Calculated properties

We ran PBEsol on CaGaP2O8 (space group C2/m) (on the lattice of BaGaP2O8) and found that its N(E) within ~0.4 eV of EF is 0.670 states/eV per atom.

We ran GFN1-xTB (tight binding) on NbSe2 (space group P63mc) (+1% uniaxial strain along [11-20]) and found that its N(E) within ~0.4 eV of EF is 1.122 states/eV per atom, its total energy per atom referenced to zero strain is 0.431 meV/atom and its uniaxial normal stress (compression negative) is 0.625 GPa.

We ran LDA on Co4SrBaP8 (space group P4/mmm) and found that its N(E) within ~0.4 eV of EF is 0.559 states/eV per atom.

We ran PBEsol on GaCu2AuTe4 (space group Pmm2) and found that its N(E) within ~0.4 eV of EF is 0.518 states/eV per atom and its energy relative to the I-42m ordering is 4.600 meV/atom.